Formula, Symmetry, Case, Functional, Remark, Result
IrCu3, P63/mmc, "neutral C interstitial, 24-atom cell, Cu-rich", r2SCAN, -, defect formation energy 0.63 eV
full-Heusler HfNi2Sn, Fm-3m, "Ta substituting for Hf, 1 in 8", PBEsol, doubtful, ΔE_sub 1.11 eV
ordered In₀.₅Al₀.₅Se, Pnma, -, r2SCAN+rVV10, -, density 4.595 g/cm^3; mean nearest-neighbor separation 2.511 angstrom; cell length a 8.114 angstrom; cell parameter along the b axis 3.851 angstrom; c-axis length 13.87 angstrom; ⟨d_NN⟩ for Se 2.372 angstrom
La₅Ru₂Au, Fmmm, "Au_Ru⁰, 32-atom simulation cell, with respect to the elemental phases", PET-OMat-S (machine-learned potential), -, defect formation energy -0.87 eV
TaCr₂, I4₁/amd, -, AM05, -, calculated bandgap energy 0.00 eV
Sr₃Cu₂Zn₂As₄, P3̄m1, -, SCAN+rVV10, -, electronic DOS in a window of about ±0.4 eV centered on the Fermi energy 0.050 states/eV per atom
Ba₅O₄, I4/m, "(1 0 1)-oriented surface, 9.3 Å slab", HLE17, doubtful: the gap is so narrow that the bands may be crossed or inverted, calculated bandgap energy 0.09 eV
MnGaAl₂, I4/mmm, -, PET-OMat-S (machine-learned potential), without LO-TO splitting, ω_max(Γ) 378 1/cm
KTl₂Br₃, C2/m, "Te_Br (site 2 of 2), site fraction 1/15", HLE16, -, calculated widest band gap in the vicinity of the Fermi level 3.155 eV; calculated HOMO-LUMO gap 0.680 eV
ordered W₀.₅Mo₀.₅Te₂, Pmn2₁, "As_Te (site 1 of 4), doped with 12.5% arsenic", TPSS, -, electronic DOS in a window of about ±0.4 eV centered on the Fermi energy 0.358 states/eV per atom
Mg₂Ga, P6₃/mmc, -, PBEsol+D3(BJ), -, electronic DOS in a window of about ±0.2 eV centered on the Fermi energy 0.368 states/eV per atom
Sn₃Ge₄, R3̄m, "As_Ge (site 2 of 4), site fraction 1/24", N12, doubtful: it includes the strain energy of another functional's geometry, ΔE_sub 0.13 eV
Zr5Sn4, P63/mcm, "Nb substituting for Zr (7-fold site), 1 in 20", r2SCAN, -, cell length a 8.792 angstrom; c-axis length 5.958 angstrom; average nearest-neighbor distance at the 7-coordinate dopant site 2.960 angstrom; lattice volume change on a per-atom basis -0.709 %
Mn₄GeS₈, -, "(001)-oriented film, approximately 14 Å thick, indexed in the ordered unit cell, with Se on the outermost S sites", PBEsol, -, mean nearest-neighbor separation 2.232 angstrom; geometric thickness (center to center of the outermost atoms) 12.38 angstrom; distance from a substituted site to the nearest host atom in the film 2.295 angstrom
Y₂Pt₄InGa, P3̄m1, "(101̄0)-oriented surface, 7.7 Å slab", HSE06, -, calculated bandgap energy 0.00 eV
Ga₆PAs₅, C2, "(1 0 0)-oriented surface, 6.0 Å slab", LDA, -, CBM depth below vacuum 4.87 eV
Hf₃NbAl₂, P3̄m1, "(112̄0)-oriented surface, 9.5 Å slab", SCAN+rVV10, -, electronic DOS in a window of about ±0.2 eV centered on the Fermi energy 0.793 states/eV per atom
NbCr₄Ga, F4̄3m, "Cr_Ga⁰, calculated in a cell of 24 atoms", r2SCAN+rVV10, -, electronic DOS in a window of about ±0.4 eV centered on the Fermi energy 0.690 states/eV per atom; DOS spin polarization near E_F 14.34 %; total magnetic moment per cell 2.161 μ_B; maximum local spin moment 2.684 μ_B
Co3PtNi2, P3m1, "(11-20) surface, 5.1 Å film", HSE06, "doubtful: the run may have ended in a false, metastable or unconverged electronic or spin state", work function 4.34 eV
Ta₄WC₅, -, "(100)-oriented film, ~14 Å thick ({211} of the parent cubic lattice)", PBEsol, -, electronic DOS in a window of about ±0.2 eV centered on the Fermi energy 0.440 states/eV per atom
Al₂In₁₃Ga₉Se₂₄, P31m, closely spaced impurity pair, r2SCAN+D3(BJ), -, cell length a 6.748 angstrom; c-axis length 33.15 angstrom; closest separation of the Al atom pair 2.648 angstrom
GaAl₃P₂Sb₂, Cm, -, WC, doubtful: it includes the strain energy of another functional's geometry, formation enthalpy -0.28 eV/atom
Li2ZnSnS4, Pc, "Pb substituting for Li (site 1 of 2), 1 in 8", PBEsol, -, total magnetic moment per cell 0.926 μ_B; maximum local spin moment 0.152 μ_B
ZrSnO₄, C2/c, "(0 1 0)-oriented surface, 10.6 Å slab", HSE06, -, mean nearest-neighbor separation 1.996 angstrom; distance between the top and bottom atomic planes of the slab 10.03 angstrom; shortest interatomic contact 1.946 angstrom
CdIn2O4, I41/amd, "Co substituting for Cd, 1 in 4", r2SCAN+rVV10, -, total magnetic moment per cell 3.02 μ_B; maximum local spin moment 2.597 μ_B
BaCaCdPAs, Cmc21, -, PBEsol, -, compression modulus 47 GPa
SrCaZn₂Sn₂, P3m1, "Sc_Sr, site fraction 1/4", HSE06, "doubtful: the cells may differ in a second way, such as a distortion that only some of them made, so their differences needn't come from the stated change", electronic DOS in a window of about ±0.4 eV centered on the Fermi energy 0.222 states/eV per atom
α-MoB₂, P6/mmm, "Gd_Mo, site fraction 1/8", HSE03, -, electronic DOS in a window of about ±0.4 eV centered on the Fermi energy 0.375 states/eV per atom; DOS spin polarization near E_F -1.30 %; total magnetic moment per cell 6.452 μ_B; maximum local spin moment 6.946 μ_B
TiW₆, R3̄, "(112̄0)-oriented surface, 17.6 Å slab", MS-PBEl, -, calculated bandgap energy 0.00 eV
VMoAs₄, Cm, "(0 1 0)-oriented surface, 8.2 Å slab", LDA, -, work function 4.80 eV
Hf₂PtS₂Te₃Se, Cm, -, rev-vdW-DF2, -, formation enthalpy -0.84 eV/atom
PtPd₅, C2/m, "(1 0 0)-oriented surface, 9.0 Å slab", optPBE-vdW, doubtful: it includes the strain energy of another functional's geometry, E_surf 1.48 J/m²